DFT results

Compound  Symmetry  Method  Electron band mass [m_0]
HfGeO₄  I4₁md, #109  DFT-PBE  0.33
WMgO₄  I4₁/amd, #141  DFT-PBE  1.81